Calculated properties

the ZrO2(101) [P42/nmc]/Ba2PbO4(112) [I4/mmm] heterojunction was studied in r2SCAN+rVV10 with HSE06 band edges, where its valence band offset E_v(ZrO2) − E_v(Ba2PbO4) equals -0.822 eV and its conduction band offset E_c(ZrO2) − E_c(Ba2PbO4) equals 2.46 eV.
Within r2SCAN+rVV10 with HSE06 band edges, the Na2PtO2(011) [Immm]/Cu3VS4(110) [P-43m] heterojunction, fit 2 is found to have a valence band offset E_v(Na2PtO2) − E_v(Cu3VS4) of 0.507 eV and a conduction band offset E_c(Na2PtO2) − E_c(Cu3VS4) of 1.69 eV.
Within r2SCAN+rVV10 with HSE06 band edges, the InPS4(100) [I-4]/BaSnO3(100) [Pm-3m] heterojunction is found to have a valence band offset E_v(InPS4) − E_v(BaSnO3) of -0.692 eV and a conduction band offset E_c(InPS4) − E_c(BaSnO3) of 0.190 eV.
the Sb2S3(100) [Pnma]/InP(100) [F-43m] heterojunction was studied in r2SCAN+rVV10 with HSE06 band edges, where its valence band offset E_v(Sb2S3) − E_v(InP) equals -0.444 eV and its conduction band offset E_c(Sb2S3) − E_c(InP) equals -0.0411 eV.
Within r2SCAN+rVV10 with HSE06 band edges, the AlSb(111)B [F-43m]/Al5C3N(0001) [P63/mmc] heterojunction is found to have a valence band offset E_v(AlSb) − E_v(Al5C3N) of 1.86 eV and a conduction band offset E_c(AlSb) − E_c(Al5C3N) of 1.11 eV.
P63/mmc Al5C3N(0001) on Fd-3m Si(111) was studied in r2SCAN+rVV10 with HSE06 band edges, where its valence band offset E_v(Al5C3N) − E_v(Si) equals -0.841 eV and its conduction band offset E_c(Al5C3N) − E_c(Si) equals 0.344 eV.
the Sr2Nb2O7(010) [Cmc21]/BaB2Se6(001) [Cmce] heterojunction was studied in r2SCAN+rVV10 with HSE06 band edges, where its valence band offset E_v(Sr2Nb2O7) − E_v(BaB2Se6) equals -1.69 eV and its conduction band offset E_c(Sr2Nb2O7) − E_c(BaB2Se6) equals -0.229 eV.
I-42m Cu2ZnSiTe4(110) on Pn-3m Cu2O(110) was studied in r2SCAN+rVV10 with HSE06 band edges, where its valence band offset E_v(Cu2ZnSiTe4) − E_v(Cu2O) equals 0.0630 eV and its conduction band offset E_c(Cu2ZnSiTe4) − E_c(Cu2O) equals -1.01 eV.